First-principles data

When tungsten tin sulfide (WSnS4) (P-6m2) is calculated with rVV10, the formation energy from the elements is -0.45 eV per atom.
We ran DFT (PBE) on lanthanum lutetium indium oxide (LaLuIn2O6) (R32) (remark: doubtful: it includes the strain energy of another functional's geometry) and found that its formation energy from the elements is -2.39 eV per atom.